Calculated properties

formula & space group & theory & result \\
\hline
FeCoPt$_6$Ni$_6$ & Cm & r2SCAN & Co–neighbour distance averaged over the 12 closest atoms 2.605 Å; Fe–neighbour distance averaged over the 12 closest atoms 2.611 Å \\
Pt$_2$CoNiGa$_2$ & P$\bar{1}$ & r2SCAN & Co–neighbour distance averaged over the 12 closest atoms 2.659 Å \\
MnCo$_2$Ni$_{12}$ & C2/m & r2SCAN & Co–neighbour distance averaged over the 12 closest atoms 2.483 Å; Mn–neighbour distance averaged over the 12 closest atoms 2.487 Å \\
RuRhCoNi2 & Cm & r2SCAN & Co–neighbour distance averaged over the 12 closest atoms 2.577 Å; Ni–neighbour distance averaged over the 12 closest atoms 2.577 Å \\
Nb$_4$Co$_3$Ni$_3$Al$_2$ & Pm & r2SCAN & Co–neighbour distance averaged over the 12 closest atoms 2.614 Å; Ni–neighbour distance averaged over the 12 closest atoms 2.620 Å \\
Co$_2$Rh$_4$Ni$_5$ & P$\bar{1}$ & PBEsol & Co–neighbour distance averaged over the 12 closest atoms 2.533 Å \\
Cu$_5$CoPt$_2$Ni$_6$ & Cm & PBEsol & Co–neighbour distance averaged over the 12 closest atoms 2.552 Å; Pt–neighbour distance averaged over the 12 closest atoms 2.573 Å \\
Co3NiCu6 & C2 & r2SCAN & Co–neighbour distance averaged over the 12 closest atoms 2.500 Å; Ni–neighbour distance averaged over the 12 closest atoms 2.497 Å \\